r2SCAN+rVV10 gives an F atom (in ClF; bonded to Cl, and to Hf of the surface) of reacted ClF3 (split into ClF2 (on Hf) and F (on Hf)) on amorphous HfO₂ surface with F at an areal density of 6.7 atoms/nm² (coverage 0.84 per nm²) (remark: one small patch, and a learned potential made the glass; the surface is metastable, as it has a lower form; other products may be lower) an interatomic distance between bonded F and Cl atoms of 1.73 Å, a fluorine–hafnium bond distance to the surface of 2.54 Å and a height along the surface normal, measured from the adsorbate-free slab's topmost heavy atom of -1.6 Å.